Computed values

crystal	space group	functional	result
NiPt₈Al₂	C2/m, #12	r²SCAN	d ln M/d ln V 1.83; bulk modulus under hydrostatic loading 229 GPa
La₃AgAl₃	C2/m, #12	r²SCAN	interband imaginary permittivity ε″ at 0.5 eV 78; interband imaginary permittivity ε″ at 0.75 eV 53; interband imaginary permittivity ε″ at 1 eV 37; interband imaginary permittivity ε″ at 1.25 eV 30; interband imaginary permittivity ε″ at 1.5 eV 26; interband imaginary permittivity ε″ at 2 eV 22